Within r²SCAN+rVV10, a shorted capacitor of wurtzite Al0.67Sc0.33N (0001) on Ti-ended TiN(111) and under W(110) (8 cation planes thick, ordered alloy with zigzag chains of the rarer cation, rock-salt TiN and bcc W strained to fit the film, abrupt single-domain model, polarized toward the top interface, at the interface that the polarization points away from) (remark: not checked against measurements; the bottom electrode is strained by up to 5.6%) is found to have a N_contacts/A for Sc(film)–Ti(electrode) of 14.5 per nm², a length of the shortest contact between scandium in the film and titanium in the electrode of 2.69 angstrom and an avg. contact length, film Sc to electrode Ti of 3.18 angstrom.
Within r²SCAN+rVV10, a capacitor at V = 0 (film: wurtzite Al0.67Sc0.33N (0001), both electrodes: TiN (111) with Ti termination) (8 cation planes thick, ordered alloy with zigzag chains of the rarer cation, rock-salt TiN strained to fit the film, abrupt single-domain model, with W in place of the metal of the electrode's first plane at its top interface, polarized away from the top interface, at the interface that the polarization points toward) (remark: not checked against measurements; the electrode is strained by up to 5.6%; an electrode reconstructed) is found to have a N_contacts/A for Sc(film)–Ti(electrode) of 25.3 per nm², a length of the shortest contact between scandium in the film and titanium in the electrode of 2.79 angstrom, an avg. contact length, film Sc to electrode Ti of 3.66 angstrom, a N_contacts/A for Al(film)–Ti(electrode) of 21.7 per nm², a length of the shortest contact between aluminum in the film and titanium in the electrode of 2.96 angstrom and an avg. contact length, film Al to electrode Ti of 2.99 angstrom.